amorphous phase of As2Se3, reaction Se-Se + H2O → Se-OH + H-Se of one molecule with one Se-Se bond, average of 3 typical bonds; r²SCAN on r²SCAN+rVV10 geometries (remark: the same calculation in r2SCAN+rVV10 missed its lab check on reaction energies; a learned potential made the glass; many such bonds gave no path); energy of the product minus that of the free molecule plus the empty glass 1.31 eV
the reaction RhCl(CO)2* → Rh(CO)2* + Cl* on Rh(100); r²SCAN+rVV10//rev-vdW-DF2 (remark: this method puts whole depositions too far uphill); ΔE_r (each adsorbed species calculated separately) -0.59 eV
non-crystalline SiOₓ of composition x = 1.75 (Si40O70 cell), reaction Si-Si + HBr → Si-Br + H-Si of one molecule with one Si-Si bond, cleaving one typical 2.38 Å bond, attacked Si center with 3 O and 1 Si ligands, leaving Si with 3 O and 1 Si, angles to the bond at the leaving atom 107°, 108° and 118°; PBE0-D3(BJ) on r²SCAN+rVV10 geometries (remark: the same calculation in r2SCAN+rVV10 missed its lab check on reaction energies; the glass is a bond-switching model); energy of the product minus that of the free molecule plus the empty glass 0.42 eV
reaction SiH4* → SiH3* + H* on Ru/Si-terminated CsCl-type RuSi(110) with 3.1 PF3 per nm² preadsorbed, surface cell area 0.97 nm²; rev-vdW-DF2 (remark: not checked against measurements); ΔE_r (each adsorbed species calculated separately) -0.17 eV
otherwise clean AlAs(001)-c(4×4)β, reaction C2H5* → H* + C2H4(g) (β-hydride elimination; the group's β H atom goes to the As atom that bore the alkyl) at the two atoms of one dimer (As-C2H5 and bare As), middle dimer of the dimer group, 1.28 nm² slab cell; rev-vdW-DF2//r²SCAN+rVV10 (remark: not checked against measurements; other bonds change too; the surface rearranged as it relaxed); ΔE_rxn (separated products) 1.44 eV; ΔE_rxn (adsorbed products, before desorption) 1.23 eV; desorption energy of the volatile product 0.21 eV
amorphous phase of La2Si2O7, reaction La-O + CH3OH → La-OCH3 + H-O of one molecule with one La-O bond, attack on the La of one LaO6 unit, at a 2.16 Å bond selected for a low-lying TS and product, leaving O shared by 3 La at 127° and 138° to that bond; r²SCAN+rVV10 (remark: this method missed its lab check on reaction energies; a learned potential made the glass; other bonds change too; the search is unsure in glasses with a metal; the attacked bond doesn't fully break); energy of the product minus that of the free molecule plus the empty glass -1.16 eV
surface reaction H2O_ads → OH_ads + H_ads on Ir(111) with 7.8 × 10¹⁴ cm⁻² of preadsorbed Cl, surface cell area 1.03 nm²; r²SCAN+rVV10//rev-vdW-DF2 (remark: not checked against measurements; the layer rearranges into a higher form than its reference, and a lower one may exist; the search may have missed a lower arrangement of the layer); ΔE_r (each adsorbed species calculated separately) 1.29 eV
hydroxylated bixbyite Y2O3(111), with 3.1 bridging OH per nm², etch step HBr(g) → Br (on 1 Y) + H (on 1 O) (HBr splitting its H-Br bond, starting over Y and O), 1.94 nm² surface cell; ωB97M-V//r²SCAN+rVV10 (remark: not checked against measurements); reaction energy with the separated reactants as the zero of energy -2.44 eV
amorphous phase of Ta2O5, reaction Ta-O + HBr → Ta-Br + H-O of one molecule with one Ta-O bond, lowest value found among bonds of this type; r²SCAN on r²SCAN+rVV10 geometries (remark: the same calculation in r2SCAN+rVV10 missed its lab check on reaction energies; a learned potential made the glass; the search is unsure in glasses with a metal; the attacked bond doesn't fully break); energy of the product minus that of the free molecule plus the empty glass 0.02 eV
amorphous phase of Zn2SiO4, reaction Si-O + NH3 → Si-NH2 + H-O of one molecule with one Si-O bond, average of 3 typical bonds; rev-vdW-DF2 on r²SCAN+rVV10 geometries (remark: the same calculation in r2SCAN+rVV10 missed its lab check on reaction energies; a learned potential made the glass; the search is unsure in glasses with a metal; at some sites the attacked bond doesn't fully break); energy of the product minus that of the free molecule plus the empty glass 1.25 eV
Ge(001)-(2×1) with all other surface sites capped by H, reaction PH2* + H* → PH* + H2(g) (elimination from an adsorbed fragment; the group's H leaves with the other site's H) at neighbouring atoms of two dimers in one row (Ge-PH2 and Ge-H), 2.56 nm² surface cell; HSE06-D3(BJ)//r²SCAN+rVV10 (remark: not checked against measurements; its electronic state is in doubt; the path's product lies well above the lowest); ΔE_rxn (adsorbed products, before desorption) 2.07 eV; desorption energy of the volatile product 0.06 eV
H-covered Ge(001)-2×1, reaction Ge2H6(g) + H* → GeH3* + GeH4(g) (exchange with a surface group; the molecule's Ge atom gives one of its own H atoms to the leaving group, and takes the surface's) at a surface Sn atom next to Ge, 2.56 nm² cell; HSE06-D3(BJ)//r²SCAN+rVV10 (remark: not checked against measurements; the path's product lies well above the lowest); reaction energy after desorption of the gaseous product, relative to the separated reactants 0.68 eV; reaction energy excluding product desorption (separated reactants to adsorbed products) 0.43 eV; desorption energy of the volatile product 0.25 eV
adsorbed C2H6 → adsorbed C2H5 + adsorbed H on θ-CuAl2(101) with Al/Cu termination; r²SCAN+rVV10//rev-vdW-DF2 (remark: not checked against measurements); ΔE_r (each adsorbed species calculated separately) -0.06 eV
Ru(10-10) with a terrace F coverage of 1.1 nm⁻², etch step *RuF4 + *F → RuF5(g) (the Ru is an adatom, and takes F from the terrace), 0.92 nm² surface cell; RPBE//r²SCAN+rVV10 (remark: not checked against measurements; its electronic state is in doubt; other bonds change too; r2SCAN+rVV10's magnetism here may be an artefact); surface reaction energy before product desorption 0.04 eV
β-phase Si3N4(0001) at coverages of 6.0 NH2 nm⁻² and 6.0 NH nm⁻², reaction N-H* + N-Ti(NMe2)3* → (N)2Ti(NMe2)2* + HNMe2 (later ligand exchange; following N-H* + Ti(NMe2)4 → N-Ti(NMe2)3* + HNMe2; the grafted Ti is bonded to one NH of the surface), 1.50 nm² supercell; rev-vdW-DF2//r²SCAN+rVV10 (remark: not checked against measurements; may be largely strain); reaction energy ΔE with the products at infinite separation 0.57 eV; reaction energy with the products still adsorbed 0.20 eV; energy of desorption of the volatile reaction product 0.37 eV
elementary step *SiI2OH → *SiIOH + *I on tetragonal-phase MoSi2(110) with mixed Mo/Si termination; optB88-vdW//rev-vdW-DF2 (remark: not checked against measurements); ΔE_r (each adsorbed species calculated separately) 0.12 eV
rutile SnO2(110) fluorinated to a coverage of 9.3 F atoms/nm², ligand transfer F* + Hhfac → hfac* + HF, which hands hfac to a top Sn atom (originally bonded to 5 O and 1 F), 1.29 nm² surface cell; r²SCAN+rVV10 (remark: not checked against measurements; its electronic state is in doubt; sensitive to the slab's thickness); ΔE_r from isolated reactants to desorbed products 0.45 eV; energy to desorb the gaseous product 0.45 eV
(010)-oriented β-Ga2O3 with a hydroxylated surface, 5.8 terminal and 5.8 bridge-bonded OH per nm², reaction O-H* + O-ZnEt* → (O)2Zn* + C2H6 (later ligand exchange; following O-H* + ZnEt2 → O-ZnEt* + C2H6; the grafted Zn is bonded to one O and two OH of the surface), 1.37 nm² surface cell; ωB97M-V//r²SCAN+rVV10 (remark: not checked against measurements); ΔE_rxn (separated products) 0.02 eV; ΔE_rxn (adsorbed products, before desorption) -0.37 eV; desorption energy of the volatile product 0.39 eV
amorphous SrTiO3, reaction Sr-O + HF → Sr-F + H-O of one molecule with one Sr-O bond, at one 2.54 Å bond picked for a low product, with the attacked Sr bonded to 7 O, and the leaving O to 1 Ti and 3 Sr at angles of 100°, 104° and 146° to the bond; r²SCAN on r²SCAN+rVV10 geometries (remark: the same calculation in r2SCAN+rVV10 missed its lab check on reaction energies; a learned potential made the glass; other bonds change too; the search is unsure in glasses with a metal; the molecule falls apart with no barrier; the attacked bond doesn't fully break); energy of the product minus that of the free molecule plus the empty glass -2.01 eV
Si(100)(2×1) with two H atoms per dimer (one on each Si), etch step H(g) → H (on the site's neighbour Si), with none of the surface's bonds parted, though Si-Si is stretched to 2.9 Å (the first reaction of H• near the C-Si back bond of (*Si)2(*SiH)CH; C in place of the reacting Si atom), 1.18 nm² surface cell; RPBE//r²SCAN+rVV10 (remark: not checked against measurements); product energy minus the sum of the isolated reactant energies -0.97 eV
amorphous InGaZnO4 with 6.9×10¹⁴ OH/cm², reaction O-SiH2Cl* + H2O → O-SiH2(OH)* + HCl (co-reactant's ligand exchange; following O-H* + SiH2Cl2 → O-SiH2Cl* + HCl; the grafted Si is bonded to one O of the surface), 1.16 nm² surface cell; rev-vdW-DF2//r²SCAN+rVV10 (remark: not checked against measurements; one patch of a glass that a learned potential made; other bonds change too); reaction energy after desorption of the gaseous product, relative to the separated reactants -0.01 eV; reaction energy excluding product desorption (separated reactants to adsorbed products) -0.16 eV; desorption energy of the volatile product 0.15 eV
cyclo[CH2CH2CH2CH2CHCH]* → cyclo[CH2CH2CH2CHCHCH]* + H* on Si/Ti-terminated Ti5Si3(0001); r²SCAN+rVV10//rev-vdW-DF2 (remark: not checked against measurements; run without spin, with rev-vdW-DF2's change with spin added; the program warned about an electronic state); ΔE_r (each adsorbed species calculated separately) -0.97 eV
(2×1) phase of H-capped Si(001), reaction GeH3(g) + H* → GeH4(g) (abstraction by a radical) at a surface Ge atom next to Ge, 2.36 nm² supercell; rev-vdW-DF2//r²SCAN+rVV10 (remark: not checked against measurements); ΔE from infinitely separated reactants to infinitely separated products -0.59 eV; energy change on going from infinitely separated reactants to surface-bound products, before any desorb -0.80 eV; energy of desorption of the volatile reaction product 0.21 eV
dissociation of adsorbed Al(CH3CH(CH2)CH3)2(Cp) into Al(CH3CH(CH2)CH3)(Cp) and CH3CH(CH2)CH3, both adsorbed, on Al-terminated NiAl(100); optB88-vdW//rev-vdW-DF2 (remark: this method puts whole depositions too far uphill; a bond is so stretched that an adsorbate may be little more than its pieces; an adsorbate's ring lies on the surface, and has nearly left its metal); ΔE_r (each adsorbed species calculated separately) -0.47 eV